DFT results

1. aqueous-phase [As(C2O4)(OH)2]−, seesaw, singlet, ligand bound by 2 carboxyl O; ligand, in any protonation state: oxalate: B3LYP-D4/C-PCM with no outer waters shortest bond length from As to the ligand's carboxyl O 1.939 Å, longest bond length from As to the ligand's carboxyl O 2.452 Å, shortest bond length from As to hydroxide 1.800 Å, longest bond length from As to hydroxide 1.836 Å